Simulation summary

Crystal	System	Method	Remark	Result
hydroxylated α-cristobalite SiO2(101) (4.9 OH/nm², single silanols)	etch step (*O)TiF3 + HF(g) + H2O(g) → *OH + H2O(g) + TiF4(g) (HF breaking the last Ti-O back bond, with H2O as the proton's relay; once the site has reacted with 2 HF; Ti in place of the reacting Si atom; the site also has a dative bond to *OH), 1.63 nm² supercell	HSE06-D3(BJ)//r2SCAN+rVV10 with a ωB97M-V cluster correction	r2SCAN+rVV10 missed its lab check on barriers; a higher saddle may lie on the way; the saddle covers only a later part of the step	activation barrier (from an intermediate) 0.60 eV; ETS (relative to separated reactants) -0.65 eV; effective barrier (largest energy rise from an earlier to a later state along the pathway, including desorption) 1.81 eV
clean Si(001)-2×1	reaction Si4H10(g) → Si2H5* + Si2H5* (dissociative adsorption; the two halves go to facing atoms of two dimer rows) at whichever two nearby dimer atoms give the lowest path (bare Si and bare Si), 2.36 nm² cell	rev-vdW-DF2//r2SCAN+rVV10	r2SCAN+rVV10 missed its lab check on barriers; a lower path may exist; a state with two lone dangling bonds may have a lower, spin-polarized form	barrier height referenced to the adsorbed state 0.39 eV; TS energy vs. separated reactants -0.54 eV; reverse activation energy 1.60 eV; overall reaction barrier, maximum energy rise from any state to a subsequent state 0.39 eV